Simulation summary

With PBE+D3(BJ), we obtain for HfSnS4 in P-3m1 (+1.2% biaxial strain in the (0001) plane) a lattice constant a of 3.680 Å, a lattice constant c of 11.51 Å, a density of 5.231 g/cm³, a mean distance to the nearest neighbour of 2.571 Å, a shortest distance from Sn to its first shell of neighbours of 2.586 Å and a longest distance from Sn to its first shell of neighbours of 2.586 Å.
Calculations on Co3PtNi3 in R3m (-2% uniaxial strain along [0001]) with DFT (PBEsol) yield a density of states within about 0.2 eV of the Fermi level of 1.260 states/eV per atom, a spin polarisation near the Fermi level of -72.62 %, a largest spin moment on one atom of 1.681 μB, an energy relative to the unstrained cell of 5.479 meV/atom and a uniaxial stress, positive in tension of -7.641 GPa.
Calculations on GeSi$_{2}$ in I-4m2 with DFT-LDA yield a lowest optical phonon at the zone centre (negative if imaginary) of 94.23 cm⁻¹.
Calculations on Fe$_{3}$Zn in Pm-3m with DFT-LDA yield a density of states within about 0.2 eV of the Fermi level of 0.989 states/eV per atom, a mean Fermi velocity of 2.678 10⁵ m/s, a spin polarisation near the Fermi level of 26.34 %, a shear modulus (Hill average) of 73.15 GPa, a Young's modulus (Hill average) of 196.0 GPa and an elastic constant C11 of 239.4 GPa.
Calculations on Sc$_{4}$AlN$_{5}$ in I4/mmm (pressure: 7.5 GPa) with DFT (PBE) yield a change in volume of -3.410 %.
With PBE+D3, we obtain for GeSi4C7 in P-6 (remark: doubtful: the gap is so narrow that the bands may be inverted) a mean electron mass of 0.06 m_e.
Calculations on MgMnSeTe in Pmm2 with DFT (PBEsol) (remark: not the ground state) yield a bulk modulus of 46 GPa.
With HSE06 hybrid DFT, we obtain for In$_{2}$AlN$_{3}$ in Cmc2$_{1}$ (-3% [010] uniaxial strain) a computed smallest direct gap of 2.041 eV.
Calculations on BiI3-type ferric chloride (uniaxially strained by +3% along [11-20], zero transverse strain) with rVV10 (remark: not the ground state) yield a mean distance to the nearest neighbour of 2.410 Å, a shortest distance from Cl to its first shell of neighbours of 2.406 Å and a longest distance from Cl to its first shell of neighbours of 2.439 Å.
Calculations on Nb$_{4}$AsP$_{3}$ in C2 ((001) in-plane biaxial strain of +1.5%, no out-of-plane cell relaxation) with DFT (PBE) yield a mean distance to the nearest neighbour of 2.564 Å, a shortest distance from Nb to its first shell of neighbours of 2.552 Å and a longest distance from Nb to its first shell of neighbours of 2.625 Å.
With BLYP, we obtain for niobium nitride (NbN) in Fm-3m a density of states within about 0.2 eV of the Fermi level of 0.528 states/eV per atom and a mean Fermi velocity of 7.590 10⁵ m/s.
Calculations on In2Mn4O9 in C2/m with PBE+U yield a computed gap between filled and empty bands at the mesh's k-points, which can be wider than the band gap (0 if under 0.1 eV) of 0.23 eV.
Measurements on unstrained AgCl (Fm-3m) find an electronic permittivity of 4 (square of refractive index) and a refractive index of 2. With DFT (PBEsol), we obtain for rock-salt silver chloride (-0.75% [110] uniaxial strain) a lowest optical phonon at the zone centre (negative if imaginary) of 115.6 cm⁻¹, a mean electronic relative permittivity of 5.473 and a long-wavelength refractive index (mean over directions) of 2.339.
Calculations on Al$_{5}$InP$_{4}$As$_{2}$ in Cm with PET-OMat-S (machine-learned potential) yield a volume of 22.6 Å³/atom.
With MACE-MPA-0 (machine-learned potential), we obtain for InGaAlP$_{3}$ in Cm (under biaxial strain of -1.6% in the (100) plane) an energy relative to the unstrained cell of 5.741 meV/atom and a mean in-plane stress, positive in tension of -2.539 GPa.
Calculations on strontium gallium tantalate (Sr$_{2}$GaTaO$_{6}$) in I4/m with SCAN yield a computed band gap of 4.58 eV.